Simulation summary

At the r2SCAN+SOC level, a neutral Hf vacancy in Y2HfZrN4 [P2/m] (64-atom cell) (remark: doubtful) shows a density of states within about 0.4 eV of the Fermi level of 0.161 states/eV per atom.
At the rev-vdW-DF2 level, SrPt<sub>3</sub>P [#12] shows a density of states within about 0.4 eV of the Fermi level of 0.427 states/eV per atom.
According to r2SCAN, the (010) surface of PtPdTe<sub>2</sub>Se<sub>2</sub> [#7] (slab thickness = 19.6 Å) has a work function of 4.64 eV.
According to optPBE-vdW, the point defect V<sub>Al</sub><sup>0</sup> in Al<sub>2</sub>BAs<sub>3</sub> [#119] (calculated in a cell of 30 atoms) (remark: doubtful: the moment doesn't fit the electron count, so bands are partly filled on this k-mesh) has a net spin moment of the cell of 0.821 μB and a largest spin moment on one atom of 0.095 μB.
According to LDA, a neutral As vacancy (site 1 of 2) in Al5As4Sb [Imm2] (30-atom cell, from the pure elements) (remark: doubtful: it includes the strain energy of another functional's geometry) has a defect formation energy of 3.96 eV.
According to r2SCAN, Y4Ir3Au [P4/mmm] has a density of states within about 0.4 eV of the Fermi level of 0.472 states/eV per atom.
At the r2SCAN level, Nb substituting for Ta in C15 TaV2 [Fd-3m] (1 in 8) shows a density of states within about 0.4 eV of the Fermi level of 1.363 states/eV per atom.
According to rVV10, TaMoSe<sub>4</sub> [#51] has a density of states within about 0.4 eV of the Fermi level of 0.585 states/eV per atom.
According to r2SCAN+D4, Ag<sub>3</sub>PSe<sub>4</sub> [#121] has a median energy of the optical transitions of 3.842 eV.
At the r2SCAN+D3(BJ) level, the (110) surface of CaZr<sub>4</sub>Zn<sub>5</sub> [#123] (slab thickness = 9.5 Å) shows a work function of 3.87 eV.
At the PBEsol level, ordered Hf<sub>0.75</sub>Ti<sub>0.25</sub>Zr<sub>2</sub>N [#12] shows an energy of formation of -1.02 eV/atom.
According to PBEsol+D3, the point defect Ga<sub>Zn</sub> (site 1 of 2) in CdZn<sub>2</sub>Se<sub>3</sub> [#156] (1 out of 8) (remark: doubtful: it includes the strain energy of another functional's geometry) has a substitution energy of 0.95 eV.
At the LDA level, the (11-20) surface of RbAu<sub>3</sub>Si [#160] (slab thickness = 13.6 Å) (remark: doubtful) shows a work function of 3.76 eV.
At the PBEsol level, Ti substituting for V in A15 V3Pd [Pm-3n] (1 in 24) shows a substitution energy of -0.41 eV.
At the r2SCAN level, the (101) surface of Sr<sub>2</sub>PdGa<sub>10</sub> [#139] (slab thickness = 8.6 Å) shows a mean distance to the nearest neighbour of 2.684 Å, a distance between the film's outermost nuclei of 7.987 Å and a shortest distance between two atoms of 2.512 Å.
According to r2SCAN, the (100) surface of EuGa<sub>2</sub>Al<sub>2</sub> [#139] (slab thickness = 6.3 Å) has a work function of 4.08 eV.
At the PBEsol level, the (110) surface of ordered Zr<sub>2.5</sub>Ti<sub>0.5</sub>Zn<sub>2</sub> [#123] (slab thickness = 6.9 Å) shows a surface energy of 1.80 J/m2.
According to HSE06, the (110) surface of RbInPo [Cmcm] (8.9 Å film) has an electron affinity of 3.62 eV.
At the r2SCAN level, the point defect Al<sub>Ge</sub> (next to 2 C and 2 Ge) in Ge<sub>4</sub>SiC [#119] (1 out of 20) shows a lattice constant a of 3.691 Å, a lattice constant c of 16.13 Å, a mean distance from the doped site to its 4 nearest neighbours of 2.278 Å and a change in volume per atom of -0.344 %.
At the SevenNet-l3i5 (machine-learned potential) level, KHfO<sub>3</sub> [#15] shows a bulk modulus of 40 GPa.
According to LDA, the (11-20) surface of Pb<sub>3</sub>Sn<sub>2</sub>STe<sub>4</sub> [#160] (slab thickness = 8.9 Å) (remark: doubtful: it includes the strain energy of another functional's geometry) has a surface energy of 0.44 J/m2.
At the MACE-MPA-0 (machine-learned potential) level, the point defect O<sub>N</sub> (site 2 of 6) in ScGaAl<sub>4</sub>N<sub>6</sub> [#156] (1 out of 24) shows a substitution energy of -2.14 eV.
At the r2SCAN+SOC level, the point defect V<sub>Al</sub><sup>0</sup> (site 3 of 3) in Ga<sub>3</sub>Al<sub>3</sub>N<sub>5</sub>As [#156] (calculated in a cell of 48 atoms) shows a density of states within about 0.4 eV of the Fermi level of 0.070 states/eV per atom.
According to PBEsol, the (11-20) surface of Ti<sub>2</sub>Co<sub>3</sub>Al<sub>2</sub> [#160] (slab thickness = 4.1 Å) has a computed band gap of 0.00 eV.